Ba3OS2(10-11) slab [P-3m1], terminated by half a layer of O, with Ba beneath by r2SCAN+rVV10 → surface energy σ 0.58 J m⁻²
V2Se9(11-1) slab [C2/c], Se-terminated, with Se and Se beneath by r2SCAN+rVV10 → surface energy σ 0.18 J m⁻²
GaNi3Mg2(01-12) slab [R-3m], terminated by half a layer of NiGa, with Mg beneath by r2SCAN → surface energy σ 1.70 J m⁻²
pyrite-type IrO2(110) slab, O-terminated, with Ir2O2 beneath by r2SCAN → surface energy σ 2.31 J m⁻²
CoCe2Si3(20-21) slab [P6/mmm], CoSi3-terminated, with 4 Ce beneath by r2SCAN → surface energy σ 1.15 J m⁻²
Al [Fm-3m], (110) surface, ending in Al over Al by r2SCAN → surface energy σ 1.14 J m⁻² [experiment: Al (Fm-3m): mean surface energy = 1.08 J/m² (polycrystal)]
SnInAgSc(111) slab [Pmmm], SnInAgSc-terminated, with SnInAgSc beneath by r2SCAN → surface energy σ 0.85 J m⁻²
CrMnAl [I4mm], (110) surface, ending in CrMnAl over CrMnAl by r2SCAN → surface energy σ 1.52 J m⁻²
Zr5Te8(11-1) slab [C2/m], terminated by 2 Te, with Zr2Te2 beneath by r2SCAN+rVV10 → surface energy σ 0.45 J m⁻²
Mo2Gd2C3(31-1) slab [C2/m], Mo-terminated, with Gd2C3 beneath by r2SCAN → surface energy σ 1.54 J m⁻²
MnBaF4(010) slab [Cmc21], F-terminated, with F and Ba beneath by r2SCAN+U → surface energy σ 0.38 J m⁻²
MgCaOS(010) slab [Pca21], CaS-terminated, with MgO beneath by r2SCAN → surface energy σ 0.45 J m⁻²
RhLaF6(01-12) slab [R-3], F-terminated, with 2 F beneath by r2SCAN → surface energy σ 0.54 J m⁻²
chondrodite (Mg5Si2O8F2), (001) surface, O-terminated, with MgO beneath by r2SCAN → surface energy σ 1.67 J m⁻²
InNb4Ti(110) slab [Cmmm], terminated by half a layer of In, with Nb beneath by r2SCAN → surface energy σ 2.17 J m⁻²
Ga2CoHf6(10-10) slab [P-62m], Hf-terminated, with Ga beneath by r2SCAN → surface energy σ 1.95 J m⁻²
SnGe4Te5(103) slab [Immm], GeTe-terminated, with GeTe and SnTe beneath by r2SCAN+rVV10 → surface energy σ 0.38 J m⁻²
GaYF6(100) slab [Fm-3m], F-terminated, with YGaF4 beneath by r2SCAN → surface energy σ 0.73 J m⁻²
VHfO4(001) slab [C2/m], O-terminated, with O and HfV beneath by r2SCAN+U → surface energy σ 1.12 J m⁻²
Ir2BaO6(0001) slab [P-31m], terminated by half a layer of Ba, with 3 O beneath by r2SCAN → surface energy σ 0.73 J m⁻²
Co5B16(100) slab [Pmma], terminated by half a layer of B, with B beneath by r2SCAN → surface energy σ 2.29 J m⁻²
shandite-type Pb2Pd3Se2(10-11) slab, terminated by half a layer of PdPb, with Se beneath by r2SCAN → surface energy σ 0.66 J m⁻²
BaMgSi [P4/nmm], (100) surface, ending in BaMgSi over BaMgSi by r2SCAN → surface energy σ 0.83 J m⁻²
CsCl-type ZnTm(110) slab, ZnTm-terminated, with ZnTm beneath by r2SCAN → surface energy σ 1.28 J m⁻²